Simulation summary

Calculations on Li₂CeN₂ in P3̄m1, No. 164 with r²SCAN yield a theoretical band gap of 1.44 eV.

Calculations on Li3Br3(ClO2)2 in C2 with HSE06 yield a theoretical band gap of 3.09 eV.

Calculations on LuBr₃ in R3̄, No. 148 with HSE06+D3 yield a theoretical band gap of 5.09 eV.

With HSE06, we obtain for Cs₃GeI₃Br₂ in Cmcm, No. 63 a theoretical band gap of 1.99 eV.

Calculations on CdBr₂F₈ in P4/mcc, No. 124 with HSE06 yield a theoretical band gap of 4.07 eV.

With DD-r2SCANH with spin-orbit coupling, we obtain for Li₃BiO₄ in P4₂/mnm, No. 136 a theoretical band gap of 3.49 eV.

Calculations on In₂GaAsSe₃ in P3m1, No. 156 with HSE06+D3 yield a theoretical band gap of 1.35 eV.

Calculations on ordered Ge₀.₈₇₅Si₀.₁₂₅ in P4̄3m, No. 215 with HSE06 yield a theoretical band gap of 0.87 eV.

With HSE06, we obtain for SbOCl in C2/m, No. 12 a theoretical band gap of 3.63 eV.

Calculations on AgIn2Se3I in P1 with HSE06 yield a theoretical band gap of 1.81 eV.

With r2SCAN+rVV10, we obtain for Na₂NiO₂ in Immm, No. 71 a theoretical band gap of 1.26 eV.

With GW (G0W0 from HSE06), we obtain for RbIrPbH₆ in F4̄3m, No. 216 (start: HSE06) a theoretical band gap of 3.77 eV.

Calculations on Pt₂TeCl₂ in Ibam, No. 72 with HSE06 yield a theoretical band gap of 1.99 eV.

Calculations on CdTc₂O₇S in P3m1, No. 156 with an optimally tuned hybrid with spin-orbit coupling yield a theoretical band gap of 4.54 eV.

Calculations on AlSiCN in P3m1, No. 156 with HSE06 yield a theoretical band gap of 4.41 eV.

With r²SCAN, we obtain for Na₃YHg₄ in Im3̄m, No. 229 a theoretical band gap of 0.00 eV.